Simulation summary

SrCa<sub>6</sub>Sn (space group P4/mmm)
functional: SevenNet-0 (machine-learned potential)
remark: without LO-TO splitting
highest zone-center phonon frequency: 162 cm-1

Pd<sub>2</sub>GeSi (space group Pmn2<sub>1</sub>), +1% (100) biaxial strain
functional: vdW-DF-cx
computed band gap: 0.0 eV

WMo<sub>3</sub>N<sub>2</sub> (space group P-4m2), P-4m2 atomic arrangement with 33% mixed pairs
functional: DFT-LDA
density of states within about 0.4 eV of the Fermi level: 0.611 states/eV per atom
energy relative to the Pmm2 order: 0.425 meV/atom

AuAg (space group R-3m)
functional: MS2
density of states within about 0.2 eV of the Fermi level: 0.273 states/eV per atom
mean Fermi velocity: 13.47 10⁵ m/s

SrMg (space group Pm-3m)
functional: DFT (PBE)
density of states within about 0.2 eV of the Fermi level: 0.904 states/eV per atom
mean Fermi velocity: 4.698 10⁵ m/s

FeB-type titanium monosilicide (space group Pnma), -0.75% (001) biaxial strain
functional: PET-OMat-S (machine-learned potential)
energy relative to the unstrained cell: 1.653 meV/atom
mean in-plane stress, positive in tension: -2.389 GPa

WMo<sub>3</sub>S<sub>6</sub>Se<sub>2</sub> (space group P3m1), +4.5% (0001) biaxial strain
functional: PBE+D3(BJ)
strain normal to the (0001) plane: -1.602 %

TeMoO6 (space group P21/m)
functional: rev-vdW-DF2
mean distance from the Te site to its 5 nearest neighbours: 1.952 Å